With an estimate of Eu²⁺'s light (r2SCAN+U ΔSCF and a learned potential's force constants, scaled to measurement), we obtain for γ-C2S an estimated energy of Eu²⁺'s 5d-4f emission of 1.35 eV. Calculations on Sr₃Ge₂B₆O₁₆ (space group P1̄, triclinic) with an estimate of Eu²⁺'s light (r2SCAN+U ΔSCF and a learned potential's force constants, scaled to measurement) yield an estimated energy of Eu²⁺'s 5d-4f emission of 2.37 eV.